DFT results

Within r²SCAN, SnKCsF6 [P312] is found to have a splitting of the top two valence bands of 0.00 eV. ZrSc2Ag2S6 [P-31m] was studied in r²SCAN, where its splitting of the top two valence bands equals 0.00 eV. Within r²SCAN, Bi2ErO4Cl [P4/mmm] is found to have a splitting of the top two valence bands of 0.66 eV. cadmium monoxide [P3m1] was studied in r²SCAN, where its splitting of the top two valence bands equals 0.00 eV. Within r2SCAN+rVV10, C12H2F8N2 [P2_1/c] is found to have a splitting of the top two valence bands of 0.00 eV. ordered Mg0.2Zn0.8S [P3m1] was studied in r²SCAN, where its splitting of the top two valence bands equals 0.00 eV. Within r2SCAN+rVV10, AlK3Sb2 [Ibam] is found to have a splitting of the top two valence bands of 0.15 eV. Within r2SCAN+rVV10, C14H12F2N6O2S [P-1] is found to have a splitting of the top two valence bands of 0.15 eV. C13H14O4 [P-1] was studied in r2SCAN+rVV10, where its splitting of the top two valence bands equals 0.00 eV. Within r2SCAN+rVV10, Na4Dy3ErSe8 [R-3m] is found to have a splitting of the top two valence bands of 0.00 eV. C13H14ClN5 [P-1] was studied in r2SCAN+rVV10, where its splitting of the top two valence bands equals 0.20 eV. Within r²SCAN, PbCaBa2F8 [I4/mmm] is found to have a splitting of the top two valence bands of 1.19 eV. Li10B14O25Br2 [F23] was studied in r²SCAN, where its splitting of the top two valence bands equals 0.00 eV. Cs2AgLuCl6 [Fm-3m] was studied in r2SCAN+rVV10, where its splitting of the top two valence bands equals 0.00 eV. Within r2SCAN+rVV10, C4H14F5InN2 [Ibam] is found to have a splitting of the top two valence bands of 0.00 eV. Within r²SCAN, Tb2SmNa3S6 [C2/m] is found to have a splitting of the top two valence bands of 0.00 eV. Y4C7 [P2_1/c] was studied in r²SCAN, where its splitting of the top two valence bands equals 0.05 eV. Within r²SCAN, langasite-type strontium niobium gallium silicate is found to have a splitting of the top two valence bands of 0.00 eV. BaCa2CdBr8 [P2/m] was studied in r2SCAN+rVV10, where its splitting of the top two valence bands equals 0.06 eV. Within r2SCAN+rVV10, HgAg2Cs2Cl6 [R-3m] is found to have a splitting of the top two valence bands of 0.00 eV. Within r²SCAN, SnMgRb2F6 [Fm-3m] is found to have a splitting of the top two valence bands of 2.81 eV. Within r²SCAN, KUO2(SO4)(OH)·H2O [P2_1/c] is found to have a splitting of the top two valence bands of 0.00 eV. ordered Cd0.2Zn0.8Se [R3m] was studied in r²SCAN, where its splitting of the top two valence bands equals 0.00 eV. C6H5N3 [P2_1/m] was studied in r2SCAN+rVV10, where its splitting of the top two valence bands equals 0.00 eV. Within r²SCAN, lithium yttrium tetraphosphate [C2/c] is found to have a splitting of the top two valence bands of 0.00 eV. ScTl2LiF6 [Fm-3m] was studied in r²SCAN, where its splitting of the top two valence bands equals 0.00 eV. Within r2SCAN+rVV10, Cs5SbO [Immm] is found to have a splitting of the top two valence bands of 0.15 eV. Within r2SCAN+rVV10, ErTbTl2Se4 [P2/m] is found to have a splitting of the top two valence bands of 1.00 eV. Within r2SCAN+rVV10, lead bromide chloride [Pnma] is found to have a splitting of the top two valence bands of 0.00 eV. Within r2SCAN+rVV10, Mo3WSe4S4 [P3m1] is found to have a splitting of the top two valence bands of 0.08 eV. Within r2SCAN+rVV10, C7H7NO3S [P-1] is found to have a splitting of the top two valence bands of 0.19 eV. InScAc2O6 [P2_1/c] was studied in r²SCAN, where its splitting of the top two valence bands equals 0.07 eV.